DFT results

[GGA-PBEsol] In2S3 (space group Cc), Mg incorporated on the In sublattice (Mg_In) (4-fold site), 12.5% Mg doping: total spin moment per cell = 0.999 μ_B, largest atomic spin magnetic moment = 0.330 μ_B
[mBJ] spinel Sn3N4, neutral N monovacancy (V_N), 28-atom supercell (remark: doubtful): total spin moment per cell = 0.484 μ_B, largest atomic spin magnetic moment = 0.080 μ_B